Calculated properties

According to r2SCAN molecular dynamics, one impact of a neutral 15 eV Ar atom on GaN(0001) with θ(Cl) = 3/4 ML, 1 ML being one per top Ga (normal impact, aimed 0.1 Å from the top Ga atom, perpendicular distances of the path 1.78 Å to Cl 1.8 Å above the top and 1.85 Å to Cl 1.8 Å above the top, slab temperature 0 K, depth zero at the host's highest atom, positive into the slab, negative above) (remark: one trajectory, not a mean) has a potential energy change at 1.3 fs of -0.03 eV, a potential energy change at 8.9 fs of 0.08 eV, a potential energy change at 16.6 fs of 0.87 eV, a potential energy change at 24.8 fs of 3.63 eV, a potential energy change at 30.4 fs of 5.72 eV and a potential energy change at 34.6 fs of 6.12 eV. According to DD-PBE0 on HSE06 geometries, a complex of Y at the Hf position and Ta at the Hf position (Y$_{Hf}$–Ta$_{Hf}$) in orthorhombic HfO$_{2}$ [Pca2$_{1}$] (charge +1, spin 1/2, about C1 symmetry, nucleus: Y with 8 O at 2.18 to 3.04 Å, part of the defect, 2.37 Å from the atom with the most spin) (remark: the electron may be partly the host's own) has a ∫(ρ↑ − ρ↓) dV over the atom's Voronoi cell of -0.002 electrons. According to HSE06 on r2SCAN geometries, a Ga atom (bonded to 4 O; 3.71 Å from the defect) at interstitial H (charge +1; as a hydroxyl; nearest metals Ga at 2.4 Å, Ga at 2.4 Å, Ga at 2.6 Å, Ga at 2.7 Å and Ga at 3.4 Å) in amorphous Ga2O3 (remark: such values missed their lab check; a learned potential made the glass) has a ⁷¹Ga quadrupolar coupling constant C_Q of 11.2 MHz. At the r2SCAN on HSE06 geometries level, Sn on Si's site next to interstitial Li in α-quartz SiO2 [P3221] (charge 0, spin 1/2, about C1 symmetry, nucleus: Sn with 4 O at 1.96 to 2.11 Å, part of the defect and with the most spin) (remark: the isotropic part lacks core polarization) shows a Fermi contact term of the ¹¹⁹Sn hyperfine interaction of -16213 MHz and an A$_{dip}$(¹¹⁹Sn) (A∥ = A$_{iso}$ + 2A_dip) of -204 MHz. At the HSE06//r2SCAN+rVV10 level, the removal of one surface atom as SiF4(g) on initially bare Si(111), with adatoms and rest atoms (2×2), after adsorbing 7.8 F per nm² (1.53 nm² cell) (remark: not checked against measurements; a rebuilt layer, which a real surface needn't reach; an upper bound) shows an energy required for removal at the least strongly held site found, any ligands being taken from the surface of 1.76 eV. According to PBEsol on HSE06 geometries, a complex of Zr at the Al position and Hf at the Al position (Zr$_{Al}$–Hf$_{Al}$) in α-Al$_{2}$O$_{3}$ [R$\bar{3}$c] (charge -1, spin 1/2, about C1 symmetry, nucleus: Zr with 6 O at 2.08 to 2.23 Å, part of the defect and with the most spin) has a ∫(ρ↑ − ρ↓) dV over the atom's Voronoi cell of 0.364 electrons. According to BEEF-vdW on rescaled rev-vdW-DF2 geometries, interstitial hydrogen just below the platinum (111) surface (2.1 H atoms/nm², lowest-energy site 2.15–4.3 Å below the surface) has a dissolution energy of hydrogen (reference: 0.5 H$_{2}$ gas, negative means exothermic) of 0.73 eV. At the ωB97M-V/SMD//B3LYP-D4 level, F⁻-mediated splitting of Si(OSiH$_{3}$)F$_{2}$-OSiH$_{3}$ (SiO$_{2}$ model cluster) at its Si–O bond under aqueous conditions (microsolvated by 2 additional waters, etchant at 1 mol L⁻¹, second alternative to the lowest-energy path found, associative mechanism) (remark: this method missed its lab check; rough, as a constrained structure stands in for a saddle) shows a Gibbs energy of activation at 25 °C taken as the largest increase from the reactants or any preceding minimum of 65.1 kJ mol⁻¹. According to HSE06 on r2SCAN geometries, an O atom (bonded to 1 In and 3 Zn; 2.26 Å from the defect) at an O vacancy (charge +2; the missing O was bonded to 2 In and 2 Zn; nearest metals In at 2.4 Å, Zn at 2.5 Å, Zn at 2.7 Å, In at 2.8 Å and Zn at 2.9 Å) in amorphous In-Zn oxide (In:Zn = 1:2) (remark: such values missed their lab check; a learned potential made the glass; includes a lasting rearrangement of the glass) has a C_Q (e²qQ/h) of ¹⁷O of -1.99 MHz.